DFT results

At the DFT-r2SCAN level, HfZr2TiN4 (I-4m2) (remark: without LO-TO splitting) shows a highest zone-center phonon of 541 cm⁻¹.
At the DFT-PBEsol level, Ir3Ni (P-6m2) shows a volume of 13.3 Å³ per atom.